antipolar Pbca phase of HfO₂ with 9.38% Si substitution on the cation sublattice, relaxed lattice parameters and positions (zero stress), one Hf₂₉Si₃O₆₄ SQS, no configurational averaging; r2SCAN+rVV10 (remark: not checked against measurements; the polar phase is strongly distorted); energy relative to the polar Pca21 phase 35.6 meV per formula unit